Computed values

F_i in amorphous InGaZnO₄ with a low mass density of 5.24 g/cm³, charge state -1, fluoride ion, F–In bond lengths 2.20, 2.30 and 2.60 Å | r2SCAN (remark: a learned potential made the glass) | highest harmonic wavenumber of the defect's atoms, with the host held: 320 cm-1 | Bader charge of that F: -0.81 e